Simulation summary

When In3AlP3As [P3m1, no. 156] (+1.5% uniaxial strain along [0001], other dimensions held) is calculated with GFN1-xTB (tight binding), the strain energy per atom is 2.195 meV per atom and the uniaxial stress (tension positive) is 1.828 GPa.
We ran MACE-MPA-0+D3(BJ) (machine-learned potential) on 1T-HfSe2 (-4.5% biaxial strain in the (0001) plane, other dimensions held) and found that its strain energy per atom is 44.03 meV per atom and its mean in-plane stress σ_∥ (positive = tensile) is -7.433 GPa.
When zincblende GaSb (-0.75% biaxial strain in the (110) plane) is calculated with PBE, the strain energy per atom is 1.139 meV per atom and the mean in-plane stress σ_∥ (positive = tensile) is -0.747 GPa.
When HfTi3Si4 [Pmmm, no. 47] (+0.5% biaxial strain in the (010) plane) is calculated with PET-MAD-S 1.6 (machine-learned potential), the strain energy per atom is 0.400 meV per atom and the mean in-plane stress σ_∥ (positive = tensile) is 0.833 GPa.
When WMoN2 [P3m1, no. 156] (+1.5% uniaxial strain along [0001]) is calculated with MACE-MPA-0 (machine-learned potential), the strain energy per atom is 2.203 meV per atom and the uniaxial stress (tension positive) is 3.959 GPa.
We ran PBEsol on Ge2Si [I-4m2, no. 119] (+2% biaxial strain in the (110) plane) and found that its strain energy per atom is 7.413 meV per atom and its mean in-plane stress σ_∥ (positive = tensile) is 2.655 GPa.
When NaBiS2 [R-3m] (+3% uniaxial strain along [11-20]) is calculated with PET-MAD-S 1.6 (machine-learned potential), the strain energy per atom is 4.739 meV per atom and the uniaxial stress (tension positive) is 2.124 GPa.
When ZnMnSeS [P3m1, no. 156] (+0.8% biaxial strain in the (0001) plane) is calculated with MACE-MPA-0 (machine-learned potential), the strain energy per atom is 0.709 meV per atom and the mean in-plane stress σ_∥ (positive = tensile) is 0.613 GPa.
When Ni6AlGe [P4/mmm, no. 123] (+2.4% shear strain between [001] and [110]) is calculated with SevenNet-l3i5 (machine-learned potential), the strain energy per atom is 2.066 meV per atom and the shear stress τ is 2.442 GPa.
When marcasite-type FeP2 [Pnnm] (+4.5% biaxial strain in the (001) plane) is calculated with PBE, the strain energy per atom is 68.62 meV per atom and the mean in-plane stress σ_∥ (positive = tensile) is 17.33 GPa.
We ran PBE+D3 on RbNaHI [P4mm, no. 99] (-1% uniaxial strain along [001]) and found that its strain energy per atom is 0.293 meV per atom and its uniaxial stress (tension positive) is -0.277 GPa.
We ran CHGNet 0.3.0+D3(BJ) (machine-learned potential) on Ag3Cu5O4 [Cm, no. 8] (+3% biaxial strain in the (001) plane, other dimensions held) and found that its strain energy per atom is 14.95 meV per atom and its mean in-plane stress σ_∥ (positive = tensile) is 4.921 GPa.